First-principles data

1. SnGe (Pm): PBEsol lattice parameter a 7.495 Å, b 4.323 Å, unit-cell parameter c 10.55 Å, ρ_calc 5.574 g/cc, average nearest-neighbor distance 2.606 Å, β (conventional cell) 90.08 deg
2. CaCdSn2 (Amm2): PET-MAD-S 1.6 (machine-learned potential) ΔHf -0.29 eV/atom
3. C15 YIr2 (Fd-3m, no. 227), (001) plane strained biaxially by +1%: PBEsol ρ_calc 14.81 g/cc, average nearest-neighbor distance 2.794 Å, minimum distance from Ir to its nearest neighbors 2.649 Å, longest Ir–neighbour distance in the first coordination sphere 2.676 Å, (001) out-of-plane strain -1.043 %
4. beryllium selenate (I-4, no. 82): PBEsol C33 68.92 GPa, C44 29.14 GPa, isotropic Poisson ratio (VRH) 0.164, polycrystalline P-wave velocity 4.509 km/s, polycrystalline shear wave velocity 2.859 km/s, ΘD (elastic) 397.6 K
5. TiSnS2Se2, sheet: PET-OMat-S (machine-learned potential) (remark: without LO-TO splitting) top zone-centre optical mode 334 cm-1
6. magnesium silicon arsenide (P3m1, no. 156): AM05 min. optical phonon freq. at Γ (imag. as negative) 50.85 cm-1
7. MnFePdPt (Pmm2, no. 25): RPBE (remark: not the ground state) magnetization M 1.95 μB per atom
8. Al2NP (R3m, no. 160), (0001) plane strained biaxially by -1.5%: PBE min. optical phonon freq. at Γ (imag. as negative) 151.0 cm-1
9. CaCu2Si2 (I4/mmm, no. 139): PBE average DOS within approximately ±0.2 eV of the Fermi level 0.306 states/eV per atom
10. K2TaNbO6 (R3m), +1.5% biaxial strain in the (0001) plane: PBE average electron effective mass 0.77 m₀
11. In2GaYN4 (Pm, no. 6), pressure: 1.5 GPa: optB88-vdW average electron effective mass 0.12 m₀
12. Fe5Co6Pt2Ni (P4mm, no. 99): r2SCAN (remark: doubtful: it includes the strain energy of another functional's geometry) ΔHf -0.17 eV/atom
13. RuIr (P4/mmm, no. 123), +0.75% shear, axes [001] and [110]: revPBE average DOS within approximately ±0.2 eV of the Fermi level 0.958 states/eV per atom, ⟨vF⟩ 6.578 10⁵ m/s, strain energy 0.642 meV per atom, shear stress τ 1.960 GPa
14. AlGa3As2Sb2 (P1, no. 1), P1 chemical order, 46% hetero-pairs: PET-OMat-S (machine-learned potential) bulk modulus 52 GPa
15. Sr3ReH7 (P63/mmc), +3% uniaxial strain along [0001], other dimensions held: PBEsol average electron effective mass 0.99 m₀
16. ScBiAl2O6 (R3, no. 146): GW (G₀W₀@PBEsol) calculated band gap 3.90 eV
17. paraelectric lithium metaniobate (R-3c, no. 167): PBE calculated band gap 2.57 eV; vs experimental value: LiNbO3 (R3c): band gap 4.0 eV (approximate)
18. Fe2Pd3 (I4/mmm): PET-OMat-S (machine-learned potential) C11 144.2 GPa, C12 183.1 GPa, C13 144.7 GPa, C33 182.5 GPa, C44 74.99 GPa
19. BiAlO3 (R3m): PBEsol ΔHf -1.77 eV/atom
20. VCl2I2 (Cmmm), on the lattice of TaCl2I2: r2SCAN+D3(BJ) calculated band gap 0.49 eV
21. Pb4C3Ge (P-43m, no. 215): r2SCAN mean atomic volume 21.8 Å3/atom
22. PtPdSi (F-43m, no. 216), constrained to the PtNiSi lattice: SevenNet-0 (machine-learned potential) (remark: without LO-TO splitting) top zone-centre optical mode 365 cm-1
23. La4Ni3O8 (I4/mmm), -1% biaxial strain in the (001) plane: PBE magnetization M 0.10 μB per atom
24. Co2NiSi6 (C2/m, no. 12), ordered Immm structure: PBE average DOS within approximately ±0.4 eV of the Fermi level 0.232 states/eV per atom